Computed values

Ru2Al3 in I4/mmm, Ir migration by the vacancy mechanism, on Al's site, paired with a vacancy of Al
functional: optB86b-vdW on r2SCAN geometries
remark: not checked against measurements; an upper bound; activation energies built on it missed their lab check
Em in the (001) plane: 1.30 eV
upper bound on the migration barrier for three-dimensional diffusion: 2.82 eV
highest transition-state energy among the impurity hops, referenced to the ground-state impurity–vacancy complex: 0.62 eV

cubic ScAl in Pm-3m, vacancy-assisted W migration, on Al's site, paired with a vacancy of Al
functional: optB86b-vdW on r2SCAN geometries
remark: not checked against measurements; the whole cell distorts, so it may depend on the cell's size; an upper bound; activation energies built on it missed their lab check
migration energy for three-dimensional diffusion: 2.81 eV
highest transition-state energy among the impurity hops, referenced to the ground-state impurity–vacancy complex: 2.62 eV

cubic niobium monocarbide in Fm-3m, vacancy-assisted Bi migration, on C's site, paired with a vacancy of C
functional: PBEsol on r2SCAN geometries
remark: not checked against measurements; the ideal crystal is unstable in this method; activation energies built on it missed their lab check
migration energy for three-dimensional diffusion: 3.53 eV
highest transition-state energy among the impurity hops, referenced to the ground-state impurity–vacancy complex: 2.98 eV

θ-TaN in P-6m2, W migration by the vacancy mechanism, path: the lowest for long-range travel along one line, on Ta's site, paired with a vacancy of Ta
functional: DFT-PBEsol
remark: not checked against measurements
migration barrier Em: 3.85 eV

in-plane migration of the H interstitial along the Σ5 (310)[001] symmetric tilt boundary of CsCl-structure RuAl
functional: DFT-r2SCAN
remark: not checked against measurements
diffusion barrier along [001]: 0.37 eV
diffusion barrier along [1-30]: 0.73 eV
excess migration barrier over bulk for the easiest direction: 0.18 eV
migration barrier in the easiest direction minus the bulk's, plus the segregation energy: -0.27 eV

OsAl in Pm-3m, Fe migration by the vacancy mechanism, on Os's site, paired with a vacancy of Os
functional: RPBE on r2SCAN geometries
remark: not checked against measurements; an upper bound; activation energies built on it missed their lab check
migration energy for three-dimensional diffusion: 2.67 eV
highest transition-state energy among the impurity hops, referenced to the ground-state impurity–vacancy complex: 2.05 eV

C-type yttria, Hf hopping between interstitial positions, path: the lowest for long-range travel, charge +2
functional: DFT-PBEsol
remark: not checked against measurements
migration barrier Em: 2.02 eV
volume of migration, defined as +∂Em/∂p: 5.2 Å^3
biaxial strain sensitivity of the activation energy for migration, (001) plane, tension positive, signed minimum over orientations: -173 meV/%
biaxial strain sensitivity of the activation energy for migration, (001) plane, tension positive, signed maximum over orientations: 59 meV/%
min. dE_m/dε over orientations (uniaxial stress ∥ [110], tensile ε > 0): -153 meV/%
(∂Em/∂ε)_max over orientations, uniaxial stress along [110], tension positive: 97 meV/%

Nb in Im-3m, In migration by the vacancy mechanism, path: the lowest for long-range travel, on Nb's site, paired with a vacancy of Nb
functional: DFT-r2SCAN
migration barrier Em: 0.65 eV

hexagonal titanium silicon carbide in P63/mmc, Be hopping between interstitial positions
functional: optB86b-vdW on r2SCAN geometries
remark: not checked against measurements
Em in the (001) plane: 0.90 eV
upper bound on the migration barrier for three-dimensional diffusion: 4.44 eV
solution energy at the highest saddle point, relative to bulk Be: 1.33 eV

diffusion of the pair of substitutional Al and a vacancy on Si sites along the (011) twin boundary in C54 TiSi2, with a the shortest axis and c the longest
functional: DFT-r2SCAN
remark: not checked against measurements
diffusion barrier along [100]: 1.11 eV
diffusion barrier along [01-1]: 0.97 eV
excess migration barrier over bulk for the easiest direction: 0.21 eV
migration barrier in the easiest direction minus the bulk's, plus the segregation energy: -0.23 eV

orthorhombic molybdenum mononitride in Pnma, Pd hopping between interstitial positions, axes b < c < a
functional: RPBE on r2SCAN geometries
remark: not checked against measurements; the perfect host can distort, which makes this less sure
diffusion barrier along [010]: 2.29 eV
migration energy for three-dimensional diffusion: 2.56 eV
solution energy at the highest saddle point, relative to bulk Pd: 9.58 eV
energy cost of the true interstitial over the most stable form, where it replaces a host atom on its site: 1.14 eV
activation energy for migration as a true interstitial, with no stop on a host atom's site: 1.63 eV

cubic molybdenum in Im-3m, vacancy-assisted Sb migration, on Mo's site, paired with a vacancy of Mo
functional: RPBE on r2SCAN geometries
remark: not checked against measurements
migration energy for three-dimensional diffusion: 1.68 eV
highest transition-state energy among the impurity hops, referenced to the ground-state impurity–vacancy complex: 0.50 eV
solute–vacancy binding energy (positive = attractive): 0.66 eV

diffusion of the interstitial C along the coincidence interface of IrAl(110) with O-terminated α-quartz SiO2(0001), matched at 10:6 surface cells, rotated by 0°, SiO2 strained by 1.4% and -0.6%
functional: RPBE
remark: the same calculation in r2SCAN missed its lab check; an idealized interface
diffusion barrier along [001]: 2.55 eV
diffusion barrier along [1-10]: 2.17 eV
excess migration barrier over bulk for the easiest direction: 2.02 eV
migration barrier in the easiest direction minus the bulk's, plus the segregation energy: -2.32 eV

Nb4N3 in I4/mmm, Y migration by the vacancy mechanism, on Nb's site, paired with a vacancy of Nb
functional: DFT-r2SCAN
remark: not checked against measurements; activation energies built on it missed their lab check
Em in the (001) plane: 3.91 eV
upper bound on the migration barrier for three-dimensional diffusion: 4.62 eV
highest transition-state energy among the impurity hops, referenced to the ground-state impurity–vacancy complex: 3.91 eV

diffusion of the substitutional Ru–Al-vacancy pair along the Σ3 (112)[1-10] STGB of CsCl-type IrAl
functional: DFT-r2SCAN
remark: not checked against measurements; the defect's lowest form includes an antisite, and might come apart; a path might leave an antisite behind; not relaxed in its magnetic state; may depend on the cell's width
diffusion barrier along [11-1]: 3.55 eV
excess migration barrier over bulk for the easiest direction: -1.24 eV
migration barrier in the easiest direction minus the bulk's, plus the segregation energy: -1.80 eV

orthorhombic dinickel silicide in Pnma, vacancy-assisted Ru migration, on Ni's site, paired with a vacancy of Ni, axes b < a < c
functional: DFT-r2SCAN
remark: not checked against measurements; activation energies built on it missed their lab check
diffusion barrier along [010]: 1.48 eV
in-plane (100) migration barrier, upper bound: 2.34 eV
upper bound on the migration barrier for three-dimensional diffusion: 2.67 eV
highest transition-state energy among the impurity hops, referenced to the ground-state impurity–vacancy complex: 1.48 eV